DFT results

Within rev-vdW-DF2//r2SCAN+rVV10, the removal of one surface atom as SiF(g) on Si(111):OH (1 ML OH on the top Si atoms) after substitution of 7.8 OH nm⁻² by F (1.15 nm^2 surface supercell) (remark: not checked against measurements; an upper bound) is found to have a removal energy (at the easiest site found, with any ligands taken from the surface) of 5.43 eV.

Within RPBE//r2SCAN+rVV10, the removal of one surface atom as GeO(g) on Ge(111), with one H on each top Ge atom, after adsorbing 0.8 O per nm² (1.25 nm² cell) (remark: not checked against measurements; an upper bound) is found to have a removal energy (at the easiest site found, with any ligands taken from the surface) of 2.86 eV.